formula & symmetry & functional & electron effective mass for density of states calculations [m₀] & hole DOS mass [m₀] \\
\hline
InSbSe & Pnma, No. 62 & r²SCAN+rVV10, at 300 K & 0.27 & 0.94 \\